formula & symmetry & case & theory & remark & substitution energy [eV] \\
\hline
CoPd$_{2}$Ni & Cmmm, No. 65 & substitutional Zn on the Ni site, substitution level 1/8 & r2SCAN meta-GGA & doubtful: the cell isn't fully relaxed & -1.21 \\
Co$_{2}$Ag$_{2}$Cu$_{3}$ & Cm, No. 8 & substitutional Au on the Ag site (next to 4 Ag, 5 Co and 3 Cu), substitution level 1/10 & PET-OMat-S (machine-learned potential) & - & -0.43 \\
tetragonal diplatinum silicide & - & substitutional Cd on the Si site, substitution level 1/8 & HSE06 hybrid DFT & doubtful: it includes the strain energy of another functional's geometry & 2.38 \\
Sn$_{3}$Ge$_{4}$ & P-1, No. 2 & substitutional Si on the Sn site (site 3 of 3), substitution level 1/12 & DFT (PBEsol) & - & 0.16 \\
TiMo$_{3}$Se$_{3}$Te$_{5}$ & P1, No. 1 & substitutional Sb on the Se site (next to 1 Mo and 2 Ti), substitution level 1/6 & vdW-DF-cx & doubtful: it includes the strain energy of another functional's geometry & 2.11 \\
Ba$_{2}$Ir$_{3}$O$_{9}$ & I23, No. 197 & substitutional Ru on the Ir site, substitution level 1/6 & r²SCAN+D3(BJ) & - & -0.70 \\
HfSnTe4 & Cmc21 & Sb substituting for Te (site 4 of 4), 1 in 24 & HSE06+D3(BJ) & - & 0.99 \\
YScPd & P31m, No. 157 & substitutional Ta on the Sc site, substitution level 1/9 & MACE-MPA-0 (machine-learned potential) & - & 1.33 \\
In$_{3}$Ga$_{5}$P$_{8}$ & Fmm2, No. 42 & substitutional Zn on the Ga site (site 1 of 4), substitution level 1/10 & DFT-LDA & doubtful: it includes the strain energy of another functional's geometry & 0.80 \\
Ba2ScSbO6 & Fm-3m & Ge substituting for Sb, 1 in 4 & HSE06 hybrid DFT & doubtful: it includes the strain energy of another functional's geometry & 2.46 \\
In$_{6}$P$_{2}$As$_{3}$Sb & P1, No. 1 & substitutional Se on the P site (site 1 of 2), substitution level 1/4 & BEEF-vdW & doubtful: it includes the strain energy of another functional's geometry & -0.39 \\
MgPbF$_{6}$ & R-3, No. 148 & substitutional Bi on the Pb site, substitution level 1/4 & r²SCAN+rVV10 & - & -0.04 \\
SrMg$_{4}$AgZn$_{2}$ & R-3m, No. 166 & substitutional Au on the Ag site, substitution level 1/4 & DFT (PBEsol) & - & -0.92 \\
NaMnSi2O6 & C2/c & Ni substituting for Mn, 1 in 4 & optPBE-vdW & doubtful: it includes the strain energy of another functional's geometry & 2.26 \\
Hf3AuN & R-3m, rhombohedral & P on the N site (P(N)), sublattice concentration 1/7 & N12 & doubtful: it includes the strain energy of another functional's geometry & 3.04 \\
LiSb$_{3}$O$_{8}$ & P2$_{1}$/c, No. 14 & substitutional Zn on the Li site, substitution level 1/4 & SevenNet-0 (machine-learned potential) & - & 1.00 \\
Sr$_{2}$As & I4/mmm, No. 139 & substitutional P on the As site, substitution level 1/10 & vdW-DF-C09 & doubtful: it includes the strain energy of another functional's geometry & 0.26 \\
Th3P4-type Th$_{3}$Sb$_{4}$ & - & substitutional S on the Sb site, substitution level 1/16 & HSE06 hybrid DFT & doubtful: it includes the strain energy of another functional's geometry & -0.85 \\
Ta$_{3}$Al$_{2}$C & P4$_{1}$32, No. 213 & substitutional B on the C site, substitution level 1/4 & PET-MAD-S 1.6 (machine-learned potential) & - & 0.36 \\
CdGa4Sb4Se & Cm & S substituting for Sb (site 2 of 4), 1 in 12 & r²SCAN+SOC & doubtful: it includes the strain energy of another functional's geometry & 0.20 \\
AcZn2PN4 & I-42m & C substituting for N, 1 in 16 & DFT (PBEsol) & doubtful & 3.16 \\
AgCuZnSiTe4 & I-4 & Ge substituting for Si, 1 in 4 & SG4 & - & 0.01 \\
YbCuAl$_{2}$ & C2/m, No. 12 & substitutional Zr on the Yb site (20-fold site), substitution level 1/9 & N12 & doubtful: it includes the strain energy of another functional's geometry & 0.59 \\
YMn2Al2C & P4/mmm, tetragonal & N on the C site (N(C)), sublattice concentration 1/4 & DFT (PBEsol) & - & -0.79 \\